Calculated properties

[DD-RSH-CAM] zincblende SiC, Gd atom occupying a Si lattice site (Gd_Si) (remark: this charge state isn't settled): Gd–C nearest-neighbour bond length for charge -1 = 2.23 angstrom, displacement of Gd from the lattice site in charge state -1 = 0.01 angstrom